{"compound": "low-cristobalite SiO2(101) (single-silanol coverage: 4.9 nm⁻²)", "system": "band of the Hf-Cl stretch of Cl bonded to Hf (2 modes per cell) at the reacting site after the step O-HfCl3* + H2Se → O-HfCl2(SeH)* + HCl (earlier: HfCl4 binds at O-H and loses Cl as HCl), slab model with a cell area of 1.6 nm²", "method": "rev-vdW-DF2", "remark": "such values missed their lab check in r2SCAN+rVV10; the product may have lower forms; less sure, as it couples to atoms that were held", "intensity-weighted mean harmonic frequency [cm-1]": 350}